Simulation summary

- CdPd (space group P4/mmm): DFT (r2SCAN) mean atoms-in-molecules (AIM) charge on Pd -0.40 e, mean atoms-in-molecules (AIM) charge on Cd 0.40 e
- NaReO2F2 (space group Cmcm): DFT (r2SCAN) mean atoms-in-molecules (AIM) charge on Na 0.92 e, mean atoms-in-molecules (AIM) charge on Re 2.68 e, mean atoms-in-molecules (AIM) charge on O -1.03 e, mean atoms-in-molecules (AIM) charge on F -0.77 e
- N5O3Sc8 (space group R-3m): DFT (r2SCAN) mean atoms-in-molecules (AIM) charge on Sc 1.80 e, mean atoms-in-molecules (AIM) charge on O -1.53 e, mean atoms-in-molecules (AIM) charge on N -1.96 e
- BaGa2Mg2Sr2 (space group R-3m): DFT (r2SCAN) mean atoms-in-molecules (AIM) charge on Ba 1.17 e, mean atoms-in-molecules (AIM) charge on Sr 1.18 e, mean atoms-in-molecules (AIM) charge on Mg 1.00 e, mean atoms-in-molecules (AIM) charge on Ga -2.77 e
- InHfRuO6 (space group P42nm): DFT (r2SCAN) mean atoms-in-molecules (AIM) charge on In 2.02 e, mean atoms-in-molecules (AIM) charge on Hf 2.74 e, mean atoms-in-molecules (AIM) charge on Ru 2.22 e, mean atoms-in-molecules (AIM) charge on O -1.16 e
- Pd5SbP (space group P4/mmm): DFT (r2SCAN) mean atoms-in-molecules (AIM) charge on Pd -0.11 e, mean atoms-in-molecules (AIM) charge on Sb 0.50 e, mean atoms-in-molecules (AIM) charge on P 0.06 e
- C3Hf4P3W2 (space group C2/c): DFT (r2SCAN) mean atoms-in-molecules (AIM) charge on Hf 1.88 e, mean atoms-in-molecules (AIM) charge on W 1.24 e, mean atoms-in-molecules (AIM) charge on C -1.96 e, mean atoms-in-molecules (AIM) charge on P -1.38 e
- Co7Hf (space group P4/mmm): DFT (r2SCAN) mean atoms-in-molecules (AIM) charge on Hf 1.45 e, mean atoms-in-molecules (AIM) charge on Co -0.21 e